Task: estimate the r²SCAN+rVV10 result for FI13Nb6 (Aea2, #41).
Answer: density 5.35 g/cm³, ΔE vs. competing phases 29 meV per atom and atomisation energy per atom 3.79 eV atom⁻¹

Q: What does r2SCAN give for AlNZr2 (P63/mmc, #194)?
A: The formation energy from the elements is -1.20 eV atom⁻¹.

Task: estimate the r²SCAN+rVV10 result for the (100) surface of Mg2CdTe3 (Cmc21).
Answer: γ_surf 0.39 J/m2

Task: estimate the r2SCAN result for Ag2HfTeO6 (P-31c).
Answer: density 7.25 g/cm³, ΔE vs. competing phases 38 meV per atom and atomisation energy per atom 4.72 eV atom⁻¹

Q: What does r²SCAN+rVV10 give for LISe (LiInSe2) (I41/amd, #141)?
A: The formation energy from the elements is -0.95 eV atom⁻¹.

Task: estimate the HSE06 result for HfOs4Si2Zr (P4/mmm, #123).
Answer: calculated Eg (direct) 1.19 eV and calculated fundamental gap including spin–orbit effects 0.95 eV

Task: estimate the r2SCAN result for Co2N4Sr5 (P4/ncc, #130).
Answer: bulk elastic modulus 58 GPa

Task: estimate the r²SCAN+rVV10 result for Ba3Br2O4Pd2 (I4/mmm, #139).
Answer: magnetization M 0.00 μB per atom

Q: What does r²SCAN+rVV10 give for CsLa2PS2 (0001) (P-3m1, #164)?
A: The ionisation potential from a semi-local functional is 1.61 eV and the semilocal EA is 0.21 eV.

Q: What does r²SCAN+rVV10 give for AlLiMg2Te4 (I-42m, #121)?
A: The magnetization M is 0.00 μB per atom.

Task: estimate the r²SCAN+rVV10 result for chalcopyrite zinc tin diarsenide (001) (I-42d, #122).
Answer: γ_surf 0.88 J/m2

Q: What does r2SCAN give for AlRu7Ti6 (07-72) (R-3, #148)?
A: The γ_surf is 3.00 J/m2.